F1 O2 Sb1 (space group Cc), oxygen self-interstitial, assuming phase equilibrium with the bulk decomposition products
functional: r2SCAN with HSE06 band edges
formation energy at the VBM for charge state +2: -0.75 eV
formation energy at the VBM for charge state +1: 1.23 eV
formation energy at the VBM for charge state -2: 8.04 eV

Cu1 In1 O8 W2 (space group C2/c), niobium atom occupying a tungsten lattice site, at the defect's most favorable μ limit
functional: r2SCAN with HSE06 band edges
formation energy at the VBM for charge state 0: 0.71 eV
formation energy at the VBM for charge state -1: 0.80 eV

Bi2 Ge3 O9 (space group P6_3/m), antimony atom occupying a germanium lattice site, at the defect's most favorable μ limit
functional: r2SCAN with HSE06 band edges
formation energy at the VBM for charge state +1: -0.89 eV
formation energy at the VBM for charge state 0: 1.79 eV
formation energy at the VBM for charge state -1: 3.97 eV

triclinic CaGe2O5, terbium atom occupying a calcium lattice site, at the defect's most favorable μ limit
functional: r2SCAN with HSE06 band edges
remark: further charges may be stable
formation energy at the VBM for charge state -1: 7.01 eV

Nd(SO4)(OH) (space group P21/c), interstitial H, in the growth that favours it most
functional: r2SCAN with HSE06 band edges
formation energy at the VBM for charge state -1: 6.63 eV

Bi2 O9 W2 (space group Pbcn), chlorine atom occupying an oxygen lattice site, 8d (0.09, 0.47, 0.99), at the defect's most favourable chemical potentials
functional: r2SCAN with HSE06 band edges
formation energy at the VBM for charge state +1: -0.68 eV

As1 O5 Sb1 (space group P2_12_12_1), iron atom occupying an antimony lattice site, at the defect's most favorable μ limit
functional: r2SCAN with HSE06 band edges
formation energy at the VBM for charge state +1: 1.48 eV
formation energy at the VBM for charge state 0: 2.35 eV
formation energy at the VBM for charge state -1: 4.78 eV
formation energy at the VBM for charge state -2: 8.05 eV

O12 W1 Y6 (space group R-3), niobium atom occupying a tungsten lattice site, at the defect's most favorable μ limit
functional: r2SCAN with HSE06 band edges
formation energy at the VBM for charge state 0: 1.03 eV
formation energy at the VBM for charge state -1: 2.01 eV

Ca2 O10 Si2 Sn1 Ti1 (space group P-1), antimony atom occupying a tin lattice site, at the defect's most favorable μ limit
functional: r2SCAN with HSE06 band edges
formation energy at the VBM for charge state 0: 0.64 eV

B2 Ba1 Se4 (space group Cccm), boron self-interstitial, at the defect's most favorable μ limit
functional: r2SCAN+rVV10 with HSE06 band edges
remark: further charges may be stable
formation energy at the VBM for charge state +3: 1.77 eV
formation energy at the VBM for charge state +2: 1.58 eV
formation energy at the VBM for charge state +1: 1.02 eV
formation energy at the VBM for charge state 0: 2.91 eV
formation energy at the VBM for charge state -1: 4.10 eV

Au3 Bi4 La3 (space group I-43d), gadolinium atom occupying a lanthanum lattice site, at the defect's most favorable μ limit
functional: r2SCAN+rVV10 with HSE06 band edges
formation energy at the VBM for charge state 0: 0.05 eV

Ag2InGaO4 (space group P-3m1), Ag on In's site, in equilibrium with the phases into which the crystal would decompose
functional: r2SCAN with HSE06 band edges
formation energy at the VBM for charge state +2: 0.14 eV
formation energy at the VBM for charge state +1: 0.48 eV

Rh2O3(II)-type indium oxide, indium self-interstitial, at the defect's most favorable μ limit
functional: r2SCAN with HSE06 band edges
remark: further charges may be stable
formation energy at the VBM for charge state +2: -1.06 eV
formation energy at the VBM for charge state +1: 1.36 eV

Ba1 Mg3 N4 Ti1 (space group Cm), niobium atom occupying a titanium lattice site, at the defect's most favorable μ limit
functional: r2SCAN with HSE06 band edges
remark: further charges may be stable
formation energy at the VBM for charge state +1: -1.69 eV
formation energy at the VBM for charge state 0: 1.10 eV
formation energy at the VBM for charge state -1: 4.46 eV

zirconium tungsten phosphate (Zr2WO4(PO4)2) (space group Pbcn), vacancy on the tungsten sublattice, at the defect's most favorable μ limit
functional: r2SCAN with HSE06 band edges
formation energy at the VBM for charge state +1: 4.62 eV
formation energy at the VBM for charge state -1: 10.10 eV
formation energy at the VBM for charge state -2: 13.73 eV

BaNb2O4 (space group Pbcm), F on O's site, site 4d at 0.49 0.85 0.25, in the growth that favours it most
functional: r2SCAN with HSE06 band edges
formation energy at the VBM for charge state +1: 1.46 eV